First-principles data

Within r2SCAN meta-GGA, Ir substituting for Ge in wurtzite-stannite Cu2ZnGeS4 (Pmn21) (1 in 4) is found to have a M_tot per cell of 0.937 μB and a largest atomic spin magnetic moment of 0.351 μB.
Within HSE06 hybrid DFT, an As dopant on an O site (next to 2 Cd and 2 Zn) in ordered Cd0.2Zn0.8O (Imm2) (1 in 15) (remark: doubtful: two programs disagree under PBEsol) is found to have a M_tot per cell of 1 μB and a largest atomic spin magnetic moment of 0.344 μB.
A Zn dopant on a B site (site 2 of 2) in strontium tetraborate (SrB4O7) (Pmn21) (1 in 16) was studied in r2SCAN meta-GGA (remark: doubtful: the cell isn't fully relaxed), where its M_tot per cell equals 1 μB and its largest atomic spin magnetic moment equals 0.256 μB.
A Si dopant on a P site (site 5 of 6) in ordered Ga0.375Al0.625P (Amm2) (1 in 16) was studied in HSE06 hybrid DFT (remark: doubtful), where its M_tot per cell equals 1 μB.
Within mBEEF, Sc substituting for Ni in NiO (R-3m) (1 in 14) (remark: doubtful: the moment doesn't fit the electron count, so bands are partly filled on this k-mesh) is found to have a M_tot per cell of 1.908 μB and a largest atomic spin magnetic moment of 1.538 μB.
Within AM05, an As dopant on an O site in beryllium oxide (BeO) (P42/mnm) (1 in 16) is found to have a M_tot per cell of 0.999 μB and a largest atomic spin magnetic moment of 0.361 μB.
A Bi dopant on a Ca site in CaLa2Se4 (P2/m) (1 in 4) was studied in DFT (PBEsol) (remark: doubtful), where its M_tot per cell equals 0.098 μB and its largest atomic spin magnetic moment equals 0.014 μB.
Within r2SCAN meta-GGA, Lu substituting for W in wolframite-type MgWO4 (P2/c) (1 in 8) is found to have a M_tot per cell of 3 μB and a largest atomic spin magnetic moment of 0.755 μB.
An O dopant on a F site (site 4 of 6) in InCrBF6 (P1) (8.33% O) was studied in DFT (PBEsol), where its M_tot per cell equals 7 μB and its largest atomic spin magnetic moment equals 2.842 μB.
Within r2SCAN+D3(BJ), a Ti dopant on an Y site (9-fold site) in Y2I3 (C2/m) (1 in 12) is found to have a M_tot per cell of 1 μB and a largest atomic spin magnetic moment of 1.724 μB.
A neutral native S interstitial in CsVS2O8 (P-3) (36-atom cell) was studied in r2SCAN+D3(BJ), where its M_tot per cell equals 6 μB and its largest atomic spin magnetic moment equals 1.659 μB.
Within AM05, a neutral native Sr interstitial in Sr3MoO6 (R-3) (40-atom cell) is found to have a M_tot per cell of 2 μB and a largest atomic spin magnetic moment of 0.630 μB.
Within optB86b-vdW, a neutral P vacancy (site 5 of 8) in In3Ga3Al2P8 (Pm) (32-atom cell) (remark: doubtful: the moment doesn't fit the electron count, so bands are partly filled on this k-mesh) is found to have a M_tot per cell of 0.668 μB and a largest atomic spin magnetic moment of 0.045 μB.
Within HSE06 hybrid DFT, a neutral native Ba interstitial in BaLaFeO4 (I4mm) (35-atom cell) is found to have a M_tot per cell of 23 μB and a largest atomic spin magnetic moment of 4.008 μB.
A neutral Br vacancy in CsInBr2 (C2/c) (32-atom cell) was studied in DFT (PBEsol), where its M_tot per cell equals 1 μB and its largest atomic spin magnetic moment equals 0.160 μB.
Within HSE06 hybrid DFT, neutral antisite Mo on the Te sublattice (next to 3 Mo) in ordered W0.25Mo0.75STe (Pmm2) (24-atom cell) is found to have a M_tot per cell of 2 μB and a largest atomic spin magnetic moment of 2.002 μB.